Crystal; Space group; Case; Method; Remark; Result
amorphous HfO₂ sandwiched between TiN(001) electrodes with 5.2 additional O atoms/nm²; -; "added O atom (bonded to 5 Ti at 2.07 to 2.26 Å; in the electrode's outer plane) at O on N's site (in the electrode's outer plane) in a stack"; LAK ΔSCF on r²SCAN geometries; "atoms' shifts narrowly missed their lab check; one small model of the interface; the stack has a lower, rebuilt form; the shift's zero is unsure by a few tenths of an eV"; O 1s CLS vs. the mean BE 3–5.5 Å from the metal in defect-free a-HfO₂ 0.63 eV
zinc-blende SiGe; F4̄3m, no. 216; platinum-for-silicon substitution, chemically ordered alloy, most stable configuration at every charge state; DD-r²SCAN; "the same atoms are lower as another defect; the spin is unsure; not checked against measurements"; "(+/0) donor level above the valence band 0.29 eV; ∂(ε(+1/0) − E_VBM)/∂P -4 meV/GPa; ∂(E_CBM − ε(+1/0))/∂P -12 meV/GPa"